Simulation summary

Task: estimate the PBE+D3(BJ) result for a two-dimensional crystal of BiSbSTe2 (parallel-stacked bilayer, Te on top of S) (remark: doubtful).
Answer: ionization energy 4.84 eV

Q: What does HSE03 give for a two-dimensional crystal of SnSSe (remark: doubtful)?
A: The ionization energy is 6.40 eV.

Q: What does GGA-PBE give for a two-dimensional crystal of SnSb2Te4 (parallel-stacked bilayer, Te on top of Sb)?
A: The ionization energy is 4.69 eV.

Q: What does PBE+D3 give for a sheet of Sb2SeTe2 (two layers, turned 180°, Te over Sb) (remark: doubtful)?
A: The ionization energy is 5.27 eV.

Q: What does PBE+D3 give for a two-dimensional crystal of Bi2S3 (2L, θ = 180°, S atop S)?
A: The ionization energy is 6.41 eV.

Q: What does r²SCAN+D3(BJ) give for a sheet of Sb2Se2Te (two layers, parallel, Se over Te)?
A: The ionization energy is 5.36 eV.

Task: estimate the HSE result for a sheet of ScBiSe2Te (remark: doubtful).
Answer: ionization energy 6.60 eV

Task: estimate the PBEsol+D3(BJ) result for a two-dimensional crystal of ordered AlTe0.5Se0.5 (parallel-stacked bilayer, Se on top of Al) (remark: doubtful).
Answer: ionization energy 5.16 eV

Task: estimate the r²SCAN+rVV10 result for a sheet of MoS2 (two layers, parallel, S over a hollow) (remark: doubtful).
Answer: ionization energy 5.54 eV

Task: estimate the HSE06@PBE result for a sheet of MoTe2.
Answer: ionization energy 4.94 eV

Q: What does DFT-LDA give for a sheet of ZrS2 (two layers, turned 180°, S over S)?
A: The ionization energy is 6.73 eV.

Task: estimate the PBE+D3(BJ) result for a two-dimensional crystal of BiAsSe2Te (180°-twisted bilayer, Te-on-Se stacking) (remark: doubtful).
Answer: ionization energy 5.62 eV

Task: estimate the vdW-DF-cx result for a two-dimensional crystal of Bi2MnTe4 (parallel-stacked bilayer, Te on top of Bi).
Answer: ionization energy 4.55 eV

Task: estimate the PBE+D3(BJ) result for a sheet of Tl2O (two layers, turned 180°, Tl over a deeper Tl).
Answer: ionization energy 4.72 eV

Q: What does DFT-LDA give for a sheet of BN (two layers, turned 180°, N over B)?
A: The ionization energy is 6.16 eV.

Task: estimate the HSE06@PBE result for a two-dimensional crystal of CdCl2 (parallel-stacked bilayer, Cl on top of Cd).
Answer: ionization energy 8.91 eV

Q: What does DFT-LDA give for a two-dimensional crystal of WS2 (untwisted bilayer, S facing a hollow of the other layer) (remark: doubtful)?
A: The ionization energy is 5.43 eV.

Task: estimate the PBE+D3(BJ) result for a sheet of HfSe2.
Answer: ionization energy 5.47 eV

Q: What does r²SCAN give for a two-dimensional crystal of InS (2L, θ = 180°, S atop S)?
A: The ionization energy is 6.47 eV.

Q: What does DFT-LDA give for a two-dimensional crystal of BP (2L, θ = 180°, B atop B)?
A: The ionization energy is 5.42 eV.

Q: What does rev-vdW-DF2 give for a sheet of WTe2 (two layers, parallel, Te over a hollow) (remark: doubtful)?
A: The ionization energy is 4.86 eV.

Task: estimate the HSEsol result for a two-dimensional crystal of ordered AlSe0.5S0.5 (parallel-stacked bilayer, Se on top of Al).
Answer: ionization energy 6.38 eV

Q: What does HSE give for a two-dimensional crystal of SbBiSeTe2 (parallel-stacked bilayer, Te on top of Se) (remark: doubtful)?
A: The ionization energy is 5.06 eV.

Q: What does PBE+D3(BJ) give for a two-dimensional crystal of SiSSe (parallel-stacked bilayer, Se on top of S) (remark: doubtful)?
A: The ionization energy is 5.84 eV.

Q: What does DFT-LDA give for a sheet of SbNbC2 (two layers, turned 180°, Sb over Sb) (remark: doubtful)?
A: The ionization energy is 5.94 eV.

Q: What does DFT-LDA give for a two-dimensional crystal of WSTe (remark: doubtful)?
A: The ionization energy is 4.64 eV.

Q: What does SCAN give for a two-dimensional crystal of TiS2 (180°-twisted bilayer, S-on-Ti stacking) (remark: doubtful)?
A: The ionization energy is 5.96 eV.

Q: What does PBE+D3 give for a two-dimensional crystal of SbGaSe2S (180°-twisted bilayer, Se-on-Sb stacking) (remark: doubtful)?
A: The ionization energy is 5.31 eV.

Task: estimate the DFT-LDA result for a two-dimensional crystal of WSeTe (180°-twisted bilayer, Te-on-Se stacking) (remark: doubtful).
Answer: ionization energy 5.27 eV

Task: estimate the r²SCAN+rVV10 result for a two-dimensional crystal of InSe (untwisted bilayer, Se facing a hollow of the other layer).
Answer: ionization energy 5.93 eV

Q: What does DFT-LDA give for a sheet of ZrNBr (two layers, parallel, Br over N)?
A: The ionization energy is 6.43 eV.

Task: estimate the HSE06+D3(BJ) result for a sheet of Bi2SSe2 (two layers, parallel, Se over Se).
Answer: ionization energy 6.10 eV